L12 PtFe3 (+1.5% biaxial strain in the (111) plane) was studied in DFT-PBEsol, where its DOS within ~0.2 eV of EF equals 1.163 states/eV per atom, its average Fermi velocity equals 3.044 10⁵ m/s, its electron spin polarization in an energy window around EF equals -44.17 %, its max. atomic spin moment ms equals 2.685 Bohr magnetons, its total energy per atom referenced to zero strain equals 5.439 meV/atom and its mean in-plane stress σ∥ (positive = tensile) equals 4.449 GPa. As measured, unstrained PtFe3 (ordered fcc, Pm-3m) has an ordered moment of 2.7 μB (for Fe).

Within Tersoff (force field), GeSi7 in Cm (-2.4% biaxial strain in the (001) plane, other dimensions held) is found to have a total energy per atom referenced to zero strain of 17.29 meV/atom and a mean in-plane stress σ∥ (positive = tensile) of -5.959 GPa.

Within PET-OMat-S (machine-learned potential), Cd4Pb2SSe5 in P3m1 is found to have a formation energy per atom of -0.54 eV atom⁻¹.

KRb3Sr4Bi4 in I4mm (+3.6% biaxial strain in the (001) plane, other dimensions held) was studied in SCAN, where its calculated minimum direct band gap equals 0.935 eV.